Task: estimate the WC result for a two-dimensional (2D) nanosheet of AsI₃ (arsenic triiodide) (ε_biax = +2% in plane).
Answer: valence band maximum below the vacuum level 6.24 eV

Task: estimate the DFT-PBEsol result for a two-dimensional (2D) nanosheet of Hf2 S8 Sn1 Ti1 (ε_biax = +1.6% in plane).
Answer: valence band maximum below the vacuum level 6.40 eV

Task: estimate the DFT-PBE result for a two-dimensional (2D) nanosheet of ordered W₀.₅Mo₀.₅Se₂.
Answer: valence band maximum below the vacuum level 5.21 eV

Q: What does DFT (LDA) give for a two-dimensional (2D) nanosheet of Pt1 S8 Sn1 Zr2?
A: The valence band maximum below the vacuum level is 6.44 eV.

Task: estimate the PW91 result for a two-dimensional (2D) nanosheet of Se1 Te1 V1 (remark: doubtful).
Answer: valence band maximum below the vacuum level 5.31 eV

Q: What does PW91 give for a sheet of Ge2MoCrTe6 (+1% uniaxial strain in its plane, at right angles to a shortest lattice vector)?
A: The valence band maximum below the vacuum level is 5.13 eV.

Task: estimate the hybrid DFT (HSE06) result for a two-dimensional (2D) nanosheet of FeCl₃ (ferric chloride).
Answer: valence band maximum below the vacuum level 8.66 eV

Task: estimate the DFT-PBE result for a two-dimensional (2D) nanosheet of ordered SnSe₀.₅Te₀.₅ (ε_biax = +2% in plane).
Answer: valence band maximum below the vacuum level 4.41 eV

Task: estimate the hybrid DFT (HSE06) result for a sheet of In2SeS (remark: doubtful).
Answer: valence band maximum below the vacuum level 6.81 eV

Task: estimate the revPBE+D3(BJ) result for a two-dimensional (2D) nanosheet of Al1 Ga1 In2 Se6 (ε_biax = +1.5% in plane).
Answer: valence band maximum below the vacuum level 5.52 eV

Q: What does DFT-PBEsol give for a two-dimensional (2D) nanosheet of ordered W₀.₅Mo₀.₅Te₂ (uniaxial strain ε_yy = +1.5%, y in-plane and ⊥ shortest lattice vector)?
A: The valence band maximum below the vacuum level is 4.86 eV.

Q: What does DFT-PBE give for a sheet of MoSe2 (+1% uniaxial strain along a shortest lattice vector)?
A: The valence band maximum below the vacuum level is 5.35 eV.